{"formula": "diffusion of the pair of substitutional S and a vacancy on Ir sites along the Σ3 (112)[1-10] symmetric tilt grain boundary in CsCl-type IrAl", "xc": "PBEsol", "remark": "not checked against measurements", "segregation energy relative to the same defect in bulk IrAl (negative = favourable) [eV]": -1.02}